Calculations on Mn substituting for Ti in Ti2Pd2InGa [P-6m2] (1 in 12) with DFT-PBEsol (remark: doubtful) yield a substitution energy E_sub of 1.2 eV.
Calculations on a substitutional molybdenum impurity at the tantalum site in A15 Ta3Au (substituted fraction x = 1/24) with DFT (r2SCAN) yield a substitution energy E_sub of 0.1 eV.
Calculations on Br substituting for O in rutile GeO2 [P42/mnm] (1 in 16) with r2SCAN+rVV10 yield a substitution energy E_sub of 7.5 eV.
With rVV10, we obtain for Bi substituting for Se in tetradymite-type Sb2SeTe2 [R-3m] (1 in 7) a substitution energy E_sub of 1.5 eV.
With r2SCAN+rVV10, we obtain for a substitutional chlorine impurity at the sulfur site (site 2 of 3) in Mo3VS6Se2 [P-6m2] (substituted fraction x = 1/18) (remark: doubtful) a substitution energy E_sub of 1.1 eV.
Calculations on a substitutional gallium impurity at the cobalt site (next to 10 Co and 2 Cu) in Co6Cu [C2/m] (substituted fraction x = 1/30) with MACE-MPA-0 (machine-learned potential) yield a substitution energy E_sub of -0.4 eV.
Calculations on a substitutional selenium impurity at the oxygen site (next to 2 Ta) in Sr2TaNb4O9 [P4/mmm] (substituted fraction x = 1/18) with r2SCAN+D3(BJ) yield a substitution energy E_sub of 4.3 eV.
Calculations on a substitutional bismuth impurity at the arsenic site in Ge2As2Te5 [P-3m1] (substituted fraction x = 1/8) with r2SCAN+rVV10 yield a substitution energy E_sub of -0.5 eV.
With DFT-PBEsol, we obtain for a substitutional copper impurity at the silicon site in dicobalt silicide (Co2Si) [Pnma] (substituted fraction x = 1/8) a substitution energy E_sub of 2.8 eV.
With MACE-MPA-0 (machine-learned potential), we obtain for Cl substituting for Te (site 1 of 6) in HgZn2Te3 [Cm] (1 in 18) a substitution energy E_sub of -0.6 eV.
Calculations on a substitutional hafnium impurity at the yttrium site in YScPt [P31m] (substituted fraction x = 1/9) with hybrid DFT (HSE06) yield a substitution energy E_sub of 0.5 eV.
Calculations on a substitutional carbon impurity at the nitrogen site (site 5 of 5) in In4Al2N5P [P3m1] (substituted fraction x = 1/15) with DFT (LDA) (remark: doubtful: it includes the strain energy of another functional's geometry) yield a substitution energy E_sub of 3.0 eV.
Calculations on a substitutional cadmium impurity at the calcium site in CaTl2O4 [Cmcm] (substituted fraction x = 1/6) with DFT (r2SCAN) yield a substitution energy E_sub of 4.3 eV.
Calculations on a substitutional bismuth impurity at the tungsten site in Cr2Ti2WC5 [R-3m] (substituted fraction x = 1/4) with vdW-DF2 (remark: doubtful: it includes the strain energy of another functional's geometry) yield a substitution energy E_sub of 7.6 eV.
With DFT (r2SCAN), we obtain for Mg substituting for Zn (next to 12 Zn) in PdZn7 [Fm-3m] (1 in 28) a substitution energy E_sub of 0.0 eV.
With PET-OMat-S (machine-learned potential), we obtain for In substituting for Sn (site 1 of 3) in Ca2IrPd3Sn4 [P-4m2] (1 in 16) a substitution energy E_sub of 0.1 eV.